According to DFT (r2SCAN), an In atom (neighbours O at 2.08, 2.22, 2.29, 2.38 and 2.39 Å; H at 1.79 Å; nearest metal Ga at 3.02 Å; 1.79 Å from the defect) at interstitial H (charge -1; as H on metal; nearest metals In at 1.8 Å, Ga at 2.1 Å, Ga at 2.6 Å, Ga at 2.8 Å and Ga at 2.8 Å) in a-InGaZnO₄ model prepared by cooling at 3 K/ps (remark: not checked against measurements; a learned potential made the glass; usually not the lowest form at this charge; includes a lasting rearrangement of the glass; without the cell's charged background, about 0.2 eV higher per unit of positive charge; with the core hole its sign may differ) has an initial-state chemical shift of the In 1s binding energy from its mean in the defect-free film of 0.29 eV and an initial-state In 1s core-level binding energy shift relative to the same atom in the defect-free structure of -0.27 eV.